1. Hf2ZrSTe3Se2 [#8]: r²SCAN+D3(BJ) density 6.761 g/cm³, mean distance to the nearest neighbour 2.678 Å, lattice constant a 19.89 Å, lattice constant b 3.847 Å, lattice constant c 6.569 Å, β of the conventional cell 93.76 °
2. FeCo2, film, in (0001) orientation,, about 12 Å thick ({111} on the underlying cubic axes): DFT (PBEsol) density of states within about 0.2 eV of the Fermi level 1.271 states/eV per atom, spin polarisation near the Fermi level -71.39 %, largest spin moment on one atom 2.538 μB